First-principles data

Co (P63/mmc), free-standing 1.7 nm thick (10-10) film, 16 atomic layers, both faces Co-terminated and cut 0.71 Å above the next layer by RPBE on rescaled PBEsol geometries -> largest atomic moment, m_max 1.82 μ_B, algebraically smallest magnetic moment on any atom (largest moment defined as positive) 1.65 μ_B, net total of the atom-resolved magnetic moments (16-atom cell) 27.02 μ_B
osmium monosilicide (Pm-3m), free-standing 0.56 nm diameter [111] nanowire, modeled as a periodic Os5Si5 cell of 10 atoms by r²SCAN (remark: partly reconstructed from the ideal cut; magnetic here, unlike the bulk, perhaps spuriously; its moments gain little, and may vanish with more k-points) -> largest atomic moment, m_max 0.81 μ_B, algebraically smallest magnetic moment on any atom (largest moment defined as positive) -0.09 μ_B, net total of the atom-resolved magnetic moments (10-atom cell) 2.00 μ_B
titanium monosilicide (Pnma), cleavage on the (100) plane, FeB-type, b < c < a, cut at an interlayer spacing of 0.96 Å, symmetric Ti termination by r²SCAN (remark: r2SCAN probably overstates the clean faces' magnetism) -> largest local moment μ_max for a cleavage gap opened by 1.9 Å without relaxation 0.61 μ_B, largest local moment μ_max for a cleavage gap opened by 2.6 Å without relaxation 0.77 μ_B, largest local moment μ_max for a cleavage gap opened by 3.6 Å without relaxation 0.84 μ_B, largest site magnetic moment with the two halves moved rigidly far apart 0.82 μ_B